Q: What does r²SCAN+rVV10 give for AlSi6As in R3m?
A: The volume per atom is 21.0 Å³ per atom.

Task: estimate the r2SCAN result for FeGeTi in #46 (non-spin-polarized).
Answer: volume per atom 13.4 Å³ per atom